Calculated properties

At the r2SCAN level, tetragonal ordered Mg0.2Cd0.8Ag in #123 shows a density of states within about 0.4 eV of the Fermi energy of 0.245 states/eV per atom.

According to PBEsol, trigonal TaW2MoN4 in #164 has a density of states within about 0.4 eV of the Fermi energy of 0.413 states/eV per atom.

At the PBE level, neutral tantalum on the molybdenum site (next to 8 Al, 3 Cu and 1 Mo) in monoclinic TaMo2Cu2Al6 in #8 (cell size N_atoms = 33) shows a density of states within about 0.4 eV of the Fermi energy of 0.461 states/eV per atom.

According to PBEsol, trigonal PtSeTe in #156 (remark: doubtful: it relaxed to a cell whose proportions differ from the given one's by over 8%) has a density of states within about 0.4 eV of the Fermi energy of 0.328 states/eV per atom.

According to LDA, a neutral vacancy on the arsenic sublattice (site 1 of 2) in TiP-type zirconium monoarsenide in #194 (cell size N_atoms = 32) has a density of states within about 0.4 eV of the Fermi energy of 0.481 states/eV per atom.

According to PBEsol, tetragonal Ru2RhCoAl4 in #123 has a density of states within about 0.4 eV of the Fermi energy of 0.479 states/eV per atom.

At the LDA level, orthorhombic Hf3TaSi8 in #21 shows a density of states within about 0.4 eV of the Fermi energy of 0.247 states/eV per atom.

According to LDA, a neutral vacancy on the indium sublattice in epsilon-Au3In (cell size N_atoms = 32) has a density of states within about 0.4 eV of the Fermi energy of 0.315 states/eV per atom.

At the PBEsol+D3 level, hexagonal ZnAg3 in #194 shows a density of states within about 0.4 eV of the Fermi energy of 0.278 states/eV per atom.

According to BLYP, tetragonal BaTi2As2O in #123 has a density of states within about 0.4 eV of the Fermi energy of 0.598 states/eV per atom.

At the PBEsol level, orthorhombic Cs3VCr2F12 in #38 shows a density of states within about 0.4 eV of the Fermi energy of 0.222 states/eV per atom, a spin polarization near EF of 100 %, a largest atomic spin magnetic moment of 2.318 Bohr magnetons and an excess enthalpy over a mechanical mixture of P-62m CsVF4 and P-62m CsCrF4 of 2.229 meV per atom.

At the PBE level, monoclinic CoNiAl2 in #10 shows a density of states within about 0.4 eV of the Fermi energy of 0.735 states/eV per atom, a spin polarization near EF of -33.07 % and a largest atomic spin magnetic moment of 0.739 Bohr magnetons.

According to revPBE, rhombohedral CoPtSi4 in #166 has a density of states within about 0.4 eV of the Fermi energy of 0.201 states/eV per atom.

According to PBE+D3(BJ), zinc replacing gold (4-fold site) in β-gold monoselenide (1 out of 16) has a density of states within about 0.4 eV of the Fermi energy of 0.222 states/eV per atom.

According to PBEsol+SOC, a sheet of NbWS2Se2 (remark: doubtful) has a density of states within about 0.4 eV of the Fermi energy of 0.473 states/eV per atom.

At the PBEsol level, a neutral Si vacancy in Sn2Ge5Si in R3m (32-atom cell) shows a density of states within about 0.4 eV of the Fermi energy of 0.202 states/eV per atom.

At the PBEsol level, TaWCo6 in P-6m2 shows a density of states within about 0.4 eV of the Fermi energy of 0.963 states/eV per atom and a largest atomic spin magnetic moment of 0.009 Bohr magnetons.

At the PBEsol level, hexagonal ordered Hf0.5Zr0.5N in #187 shows a density of states within about 0.4 eV of the Fermi energy of 0.262 states/eV per atom.

According to PBE, monoclinic ordered Si0.5Ge0.125Sn0.375 in #3 has a density of states within about 0.4 eV of the Fermi energy of 0.071 states/eV per atom.

At the PW91 level, ZrW2 in Fd-3m shows a density of states within about 0.4 eV of the Fermi energy of 0.503 states/eV per atom.

At the r2SCAN level, a neutral Sr vacancy (6-fold site) in Sr3Hg2 in P4/mbm (30-atom cell) shows a density of states within about 0.4 eV of the Fermi energy of 0.807 states/eV per atom.

According to PBE, tantalum replacing zirconium in cubic ZrNbF6 in #225 (1 out of 4) (remark: doubtful) has a density of states within about 0.4 eV of the Fermi energy of 0.823 states/eV per atom.

At the PBE level, arsenic replacing silicon (10-fold site) in rhombohedral RuPdSi4 in #166 (As doping level: 6.25%) shows a density of states within about 0.4 eV of the Fermi energy of 0.324 states/eV per atom.

At the PBE level, Ba3Al2Si2 in Immm shows a density of states within about 0.4 eV of the Fermi energy of 0.466 states/eV per atom.

According to GFN1-xTB (tight binding), NbMoS2Se2 in P-6m2 (remark: doubtful: it relaxed to a cell whose proportions differ from the given one's by over 8%) has a density of states within about 0.4 eV of the Fermi energy of 0.592 states/eV per atom.

At the vdW-DF-cx level, rhenium replacing molybdenum (site 1 of 3) in orthorhombic Mo3VS8 in #25 (1 out of 6) shows a density of states within about 0.4 eV of the Fermi energy of 0.283 states/eV per atom.

At the LDA level, arsenic replacing silicon (site 2 of 3) in monoclinic ordered IrPtGe0.5Si1.5 in #6 (As doping level: 8.33%) shows a density of states within about 0.4 eV of the Fermi energy of 0.189 states/eV per atom.

At the PBE level, hexagonal TaMoSe4 in #187 shows a density of states within about 0.4 eV of the Fermi energy of 0.363 states/eV per atom.

At the PBEsol level, Pd3PtGe4 in Pm shows a density of states within about 0.4 eV of the Fermi energy of 0.274 states/eV per atom and an excess enthalpy over a mechanical mixture of Pnma PtGe and Pnma PdGe of -6.732 meV per atom.

According to PBEsol, rhombohedral Li2Si in #166 has a density of states within about 0.4 eV of the Fermi energy of 0.187 states/eV per atom.

According to PBE, bismuth replacing tantalum (6-fold site) in monoclinic Ta3CN2 in #8 (1 out of 18) has a density of states within about 0.4 eV of the Fermi energy of 0.271 states/eV per atom.

At the PBEsol level, hexagonal CuO (copper monoxide) in #186 shows a density of states within about 0.4 eV of the Fermi energy of 1.031 states/eV per atom.